{"compound": "In2GaPSb2", "space_group": "Cm, #8", "method": "r²SCAN0+SOC", "V/N [A^3/atom]": 29}
{"compound": "LiGeP2", "space_group": "I-42d, #122", "method": "MACE-MPA-0 (machine-learned potential)", "V/N [A^3/atom]": 21}